Calculated properties

compound & space group & system & functional & remark & Ti 2p core-level binding energy shift relative to substitutional Ti on the Si site in charge state 0 [eV] \\
\hline
4H-SiC & P63mc & O on C's site next to Ti on Si's site, 4H polytype, charge 0, on the C site with 4 Si at 1.88 to 1.90 Å and the Si site with 4 C at 1.88 to 1.89 Å, atom: Ti with 3 C at 2.00 to 2.24 Å and 1 O at 2.10 Å, part of the defect & PBEsol ΔSCF on r²SCAN geometries & such values missed their lab check, which had only other elements; the ground state's spin is unsure & -0.33 \\